compound & symmetry & theory & remark & mixing energy relative to InGaS$_3$ and InAlS$_3$ in the R32 structure [meV per atom] \\
\hline
rhombohedral In$_2$AlGaS$_6$ & R3 & DFT-r2SCAN & doubtful: it includes the strain energy of another functional's geometry & -0.538 \\